Computed values

Task: estimate the GGA-PBE result for a neutral O vacancy ($\mathrm{V_{O}}$) (site 1 of 6) in ordered Hf$_{0.25}$Zr$_{0.75}$O$_{2}$ [Pmm2] (24 atoms per supercell, pure elements as reference) (remark: doubtful: it includes the strain energy of another functional's geometry).
Answer: E$_{form}$ 5.82 eV

Q: What does GGA-PBEsol give for a (110)-oriented In$_{2}$Si$_{2}$O$_{7}$ surface [C2/m] (10.4 Å thick)?
A: The mean distance to the closest neighbouring atom is 1.724 angstrom, the z$_{max}$ − z$_{min}$ of the slab's atomic positions is 9.512 angstrom and the min. internuclear distance is 1.623 angstrom.